When alpha-MoNiO4 [C2/m, no. 12] is calculated with r²SCAN+U, the volume per atom is 12.3 Å³ per atom.